DFT results

Crystal, Symmetry, System, Theory, Calculated band gap [eV], measured
Cu2InGaSe4, "I-42m, No. 121", -, DFT-HSE06, 0.83, -
monoclinic InSe, C2/m, -, MN15-L, 1.42, "InSe (γ): band gap 1.25 eV (direct, bulk)"
MgGa2GeN4, "Pm, No. 6", in the unit cell of MgAl2GeN4, r²SCAN0, 4.27, -
Hf2CuGa, "Fm-3m, No. 225", -, N12-SX, 0.00, -
RbGeSbBr6, P312, +1% uniaxial strain along [0001], DD-PBE0, 4.22, -
CaBiAsO6, P312, -1% biaxial strain in the (11-20) plane, SG4, 1.76, -
Ti2Rh4SiGe, "Cmmm, No. 65", -, DFT-HSE06, 0.00, -
MoNi5, P-62m, -, DFT-HSE06, 0.00, -